Simulation summary

- monoclinic HfZr2TiN4 in C2/m, neutral V(N) center (next to 1 Hf, 2 Ti and 3 Zr), 32-atom cell: DFT-PBEsol average DOS within approximately ±0.4 eV of the Fermi level 0.371 states/eV per atom
- ZrPdSn in Pnma: rev-vdW-DF2 average DOS within approximately ±0.4 eV of the Fermi level 0.675 states/eV per atom
- tetragonal ZrTi2AgN in P4/mmm: HSEsol average DOS within approximately ±0.4 eV of the Fermi level 0.515 states/eV per atom
- tetragonal IrRh4Al5 in P4/mmm, neutral V(Al) center (site 3 of 3), 40-atom cell: hybrid DFT (HSE06) average DOS within approximately ±0.4 eV of the Fermi level 0.132 states/eV per atom
- tetragonal MgRuAs in P4/nmm: DFT-PBEsol average DOS within approximately ±0.4 eV of the Fermi level 0.490 states/eV per atom
- monoclinic VFe2S4 in Cm: TM (remark: doubtful: a missing or small moment may come from starting with too little spin, or none) average DOS within approximately ±0.4 eV of the Fermi level 0.602 states/eV per atom
- triclinic Hf3Zr13W2P18 in P1, middle pair: DFT-PBEsol average DOS within approximately ±0.4 eV of the Fermi level 0.478 states/eV per atom
- V3W in Immm: DFT (LDA) average DOS within approximately ±0.4 eV of the Fermi level 1.312 states/eV per atom
- tetragonal MoGaO4 in I4_1md, neutral Mo(Ga) center, 36-atom cell: DFT-PBEsol (remark: doubtful) average DOS within approximately ±0.4 eV of the Fermi level 0.431 states/eV per atom, degree of spin polarisation around EF 2.85 %, total magnetic moment per cell 1.008 μB, maximum local spin moment 0.708 μB
- monoclinic Ni2CuAl3 in P2_1/m, neutral V(Ni) center (site 1 of 2), 24-atom cell: hybrid DFT (HSE06) average DOS within approximately ±0.4 eV of the Fermi level 0.228 states/eV per atom
- Co4NiCu3 in R-3m, neutral Ni vacancy, 32-atom cell: DFT (r2SCAN) average DOS within approximately ±0.4 eV of the Fermi level 0.789 states/eV per atom, degree of spin polarisation around EF -66.10 %, total magnetic moment per cell 30.8 μB, maximum local spin moment 1.980 μB
- Ti3AuH3 in Pm-3n: WC average DOS within approximately ±0.4 eV of the Fermi level 0.564 states/eV per atom
- tetragonal Pt8Cu in I4/mmm, neutral Cu(Pt) center (next to 2 Cu and 10 Pt), 27-atom cell: SG4 average DOS within approximately ±0.4 eV of the Fermi level 1.284 states/eV per atom
- cubic LiWF6 in Fm-3m, Mg(Li) center, 1 in 4: BEEF-vdW (remark: doubtful: the average over energy may be far from the value at the Fermi level itself, and can even change the other way) average DOS within approximately ±0.4 eV of the Fermi level 0.962 states/eV per atom
- RuCoAl in F-43m, neutral Ru vacancy, 24-atom cell: DFT (r2SCAN) average DOS within approximately ±0.4 eV of the Fermi level 0.775 states/eV per atom, degree of spin polarisation around EF -23.30 %, total magnetic moment per cell 20.39 μB, maximum local spin moment 1.945 μB
- orthorhombic Pd3Te2 in Cmcm, Pt(Pd) center (9-fold site), 8.33% Pt: r²SCAN-L average DOS within approximately ±0.4 eV of the Fermi level 0.560 states/eV per atom